First-principles data

When randomly placed Sn atoms on Ru sites in hexagonal elemental ruthenium (Ru) [P63/mmc] (N_defects/N_sites = 3.1/100) is calculated with GGA-PBEsol, the typical distance from Sn to the nearest Sn is 3.75 Å, the typical distance from Sn to the nearest Ru is 2.70 Å and the typical distance from Ru to the nearest Ru is 2.60 Å.